Simulation summary

Q: What does r²SCAN+rVV10 give for the initially bare β-Si3N4(10-10) surface at an adsorbed H coverage of 1.5 nm⁻² (1.32 nm² surface cell)?
A: The mean Bader charge before the modification (surface N bonded to 1 H of the added atoms) is -2.28 e, the mean Bader charge after the modification (surface N bonded to 1 H of the added atoms) is -2.04 e, the mean length of the intact back bonds to Si before the modification (surface N bonded to 1 H of the added atoms) is 1.614 Å and the mean length of the intact back bonds to Si after the modification (surface N bonded to 1 H of the added atoms) is 1.697 Å.